First-principles data

Formula	System	Theory	Remark	¹⁷O quadrupole coupling constant (C_Q) [MHz]
amorphous InGaZnO4	O atom (bonded to 2 In and 2 Zn; 2.94 Å from the defect) at an O vacancy (charge 0; the missing O was bonded to 1 In, 1 Ga and 1 Zn; nearest metals In at 1.8 Å, Zn at 1.9 Å, Ga at 2.3 Å, In at 2.9 Å and In at 3.5 Å)	LAK on r2SCAN geometries	such values missed their lab check; a learned potential made the glass	-2.55